Q: What does transition-state theory on rev-vdW-DF2//r2SCAN+rVV10 give for the reaction [C4H7O2]* + Ru(EtCp)2 → EtCp* + [C4H7O2]Ru(EtCp)* (Ru(EtCp)2 = bis(ethylcyclopentadienyl)ruthenium) at a full inhibitor layer of butanoic acid (bound by nPrCOOH → C4H7O2* + ½ H2; 5.6 per nm²), less one molecule per cell, on TiN (100), bare (10 Pa gas pressure, 1.78 nm² cell) (remark: not checked against measurements; a lower path may exist; from a constrained structure, not a true saddle; with estimated vibrations)?
A: The Arrhenius activation energy of the reaction from the adsorbed state (250 °C) is 5.85 eV, the log10 of the rate constant of the reaction from the adsorbed state in s⁻¹ (250 °C) is -42.8 and the log10 of the reaction probability per collision (250 °C) is -56.1.

Q: What does transition-state theory on rev-vdW-DF2//r2SCAN+rVV10 give for the reaction ZrCp(NMe2)3 → C11H22N3Zr* + H* (by C-H scission; ZrCp(NMe2)3 = (cyclopentadienyl)tris(dimethylamido)zirconium) at a full inhibitor layer of (dimethylamino)trimethylsilane (bound by SiMe3(NMe2) → SiC5H14N* + ½ H2; 2.0 per nm²) on bare W(110) (1.48 nm² cell, gas at 10 Pa) (remark: not checked against measurements; with estimated vibrations)?
A: The Arrhenius activation energy of the reaction from the adsorbed state (250 °C) is 1.42 eV, the log10 of the rate constant of the reaction from the adsorbed state in s⁻¹ (250 °C) is -5.8 and the log10 of the reaction probability per collision (250 °C) is -19.4.

Task: estimate the transition-state theory on HSE06-D3(BJ)//r2SCAN+rVV10 result for the reaction C2H3O2* + N2H4 → AcOH + NHNH2* at a full inhibitor layer of acetic acid (bound by AcOH + OH* → C2H3O2* + H2O; 0.7 per nm²) on methylated amorphous SiO₂ as a model for SiOCH, with 2.8 Si–CH₃ nm⁻² and 1.4 OH nm⁻² (10 Pa gas pressure, 1.45 nm² cell) (remark: r2SCAN+rVV10 missed its lab check on layers' densities and losses; a higher saddle may lie on the way; one patch of a glass that a learned potential made; the slab may have a lower form).
Answer: Arrhenius activation energy of the reaction from the adsorbed state (250 °C) 0.71 eV, log10 of the rate constant of the reaction from the adsorbed state in s⁻¹ (250 °C) 5.8, log10 of the reverse rate constant in s⁻¹ (250 °C) 9.1 and log10 of the reaction probability per collision (250 °C) -7.7

Task: estimate the transition-state theory on rev-vdW-DF2//r2SCAN+rVV10 result for the reaction Ru(tmm)(CO)3 → Ru(tmm)(CO)2* + CO* (Ru(tmm)(CO)3 = tricarbonyl(trimethylenemethane)ruthenium) at a full inhibitor layer of benzoic acid (bound by PhCOOH → C7H5O2* + ½ H2; 1.9 per nm²), less one molecule per cell, on bare Ru(0001) (1.57 nm² cell, gas at 10 Pa) (remark: not checked against measurements; from a constrained structure, not a true saddle; with estimated vibrations).
Answer: Arrhenius activation energy of the reaction from the adsorbed state (250 °C) 0.17 eV, log10 of the rate constant of the reaction from the adsorbed state in s⁻¹ (250 °C) 11.5, log10 of the reverse rate constant in s⁻¹ (250 °C) 9.5 and log10 of the forward rate per site in s⁻¹, ignoring the reverse reaction (250 °C) 4.2

Q: What does transition-state theory on HSE06-D3(BJ)//r2SCAN+rVV10 give for the reaction O-H* + HfCp(OMe)3 → O-Hf(C5H5)(OMe)2* + MeOH (HfCp(OMe)3 = (cyclopentadienyl)trimethoxohafnium) at a full inhibitor layer of (dimethylamino)trimethylsilane (bound by SiMe3(NMe2) + H* → SiC3H9* + C2H7N; 2.5 per nm²) on amorphous HfO₂ with 6.7×10¹⁴ OH/cm² (10 Pa gas pressure, 1.19 nm² cell) (remark: not checked against measurements; one patch of a glass that a learned potential made; with estimated vibrations)?
A: The Arrhenius activation energy of the reaction from the adsorbed state (250 °C) is 1.09 eV, the log10 of the rate constant of the reaction from the adsorbed state in s⁻¹ (250 °C) is -3.3, the log10 of the reverse rate constant in s⁻¹ (250 °C) is 11.1 and the log10 of the reaction probability per collision (250 °C) is -13.2.

Q: What does transition-state theory on r2SCAN+rVV10 give for the reaction C8H20NSi* + H2O → SiMe2(nBu)(NMe2) + OH* at a full inhibitor layer of butyl(dimethylamino)dimethylsilane (bound by SiMe2(nBu)(NMe2) → SiC8H20N* + ½ H2; 1.3 per nm²) on pristine Cu(111) (10 Pa gas pressure, 1.48 nm² cell) (remark: this method missed its lab check on layers' densities and losses)?
A: The Arrhenius activation energy of the reaction from the adsorbed state (250 °C) is 1.08 eV, the log10 of the prefactor of the reaction from the adsorbed state in s⁻¹ (250 °C) is 10.4, the log10 of the rate constant of the reaction from the adsorbed state in s⁻¹ (250 °C) is 0.0, the log10 of the reverse rate constant in s⁻¹ (250 °C) is -1.3, the Arrhenius activation energy of desorption of the gaseous product (250 °C) is 1.13 eV and the log10 of the prefactor of desorption of the gaseous product in s⁻¹ (250 °C) is 18.5.